{"formula": "ordered Hg0.2Zn0.8S0.6Se0.4", "sg": "Imm2", "case": "(100) surface, film 7.9 angstroms in thickness", "xc": "HISS", "IP [eV]": 6.63}